[harmonic transition-state theory on r2SCAN+rVV10//rev-vdW-DF2] surface reaction CH3CH2CH2CH_ads → CH3CH2CH2C_ads + H_ads on single-crystal Ru(0001) (remark: the same calculation in rev-vdW-DF2 missed its lab check on barriers): log10 of the forward rate constant in s⁻¹ (200 °C) = 13.0, log10 of the forward rate constant in s⁻¹ (300 °C) = 13.1, log10 of the forward rate constant in s⁻¹ (400 °C) = 13.1, log10 of the backward rate constant in s⁻¹ (300 °C, per site at unit coverages) = 5.3
[harmonic transition-state theory on RPBE//rev-vdW-DF2] SiClOCH(CH2N(CH3)2)(CH3)* → SiOCH(CH2N(CH3)2)(CH3)* + Cl* on the Ni-terminated δ-Ni2Si(100) surface (b < a < c) (remark: the barrier may be far too high, as the path may not begin at the reactant's lowest pose): log10 of the forward rate constant in s⁻¹ (200 °C) = 6.6, log10 of the forward rate constant in s⁻¹ (300 °C) = 7.6, log10 of the forward rate constant in s⁻¹ (400 °C) = 8.4, log10 of the backward rate constant in s⁻¹ (300 °C, per site at unit coverages) = 7.8
[harmonic transition-state theory on rev-vdW-DF2] MoCl2(a) → MoCl(a) + Cl(a) on the Mo(110) surface with a preadsorbed carbon density of 5.3 atoms/nm², cell cross-section 1.12 nm^2 (remark: this method missed its lab check on clean surfaces' barriers; the surface itself rearranges; the layer has a lower arrangement that the search missed; the layer rearranges into a higher form than its reference, and a lower one may exist): log10 of the forward rate constant in s⁻¹ (200 °C) = 10.7, log10 of the forward rate constant in s⁻¹ (300 °C) = 11.0, log10 of the forward rate constant in s⁻¹ (400 °C) = 11.2
[harmonic transition-state theory on r2SCAN+rVV10//rev-vdW-DF2] bond cleavage in Mo(NH)F3* yielding MoNF3* and H* on the Mo/N-terminated (001) facet of β-phase Mo2N (remark: the same calculation in rev-vdW-DF2 missed its lab check on barriers): log10 of the forward rate constant in s⁻¹ (200 °C) = 2.8, log10 of the forward rate constant in s⁻¹ (300 °C) = 4.6, log10 of the forward rate constant in s⁻¹ (400 °C) = 5.9, log10 of the backward rate constant in s⁻¹ (300 °C, per site at unit coverages) = 3.3
[harmonic transition-state theory on r2SCAN+rVV10//rev-vdW-DF2] the reaction N(CH3)3* → CH3N(CH2)CH3* + H* on Al/Co-terminated CoAl(110) (remark: the same calculation in rev-vdW-DF2 missed its lab check on barriers; the slab's lower magnetic state isn't used): log10 of the forward rate constant in s⁻¹ (200 °C) = 8.9, log10 of the forward rate constant in s⁻¹ (300 °C) = 9.5, log10 of the forward rate constant in s⁻¹ (400 °C) = 10.0, log10 of the backward rate constant in s⁻¹ (300 °C, per site at unit coverages) = 2.9, log10 of the reaction probability per collision from the gas (300 °C) = -0.1
[harmonic transition-state theory on r2SCAN+rVV10//rev-vdW-DF2] Ta(CH3O)(NH)*-to-Ta(CH3OH)N* step on an ε-TaN(10-11) slab terminated by N atoms (remark: the same calculation in rev-vdW-DF2 missed its lab check on barriers): log10 of the forward rate constant in s⁻¹ (200 °C) = -8.8, log10 of the forward rate constant in s⁻¹ (300 °C) = -5.1, log10 of the forward rate constant in s⁻¹ (400 °C) = -2.5, log10 of the backward rate constant in s⁻¹ (300 °C) = 7.3
[harmonic transition-state theory on rev-vdW-DF2] the reaction cyclo[CCCH2CH2CH(O)CCHCH2]* → CCHCH2CCCH2CH2CHO* on Ir(211) (remark: this method missed its lab check on barriers): log10 of the forward rate constant in s⁻¹ (200 °C) = 4.8, log10 of the forward rate constant in s⁻¹ (300 °C) = 6.4, log10 of the forward rate constant in s⁻¹ (400 °C) = 7.5, log10 of the backward rate constant in s⁻¹ (300 °C) = 0.0
[harmonic transition-state theory on optB88-vdW//rev-vdW-DF2] reaction Ti(N(CH3)2)2* → Ti(N(CH3)2)* + N(CH3)2* on Si/Ti-terminated Ti5Si3(0001) (remark: the same calculation in rev-vdW-DF2 missed its lab check on barriers; the program warned about an electronic state): log10 of the forward rate constant in s⁻¹ (200 °C) = 5.7, log10 of the forward rate constant in s⁻¹ (300 °C) = 6.9, log10 of the forward rate constant in s⁻¹ (400 °C) = 7.8, log10 of the backward rate constant in s⁻¹ (300 °C, per site at unit coverages) = 8.1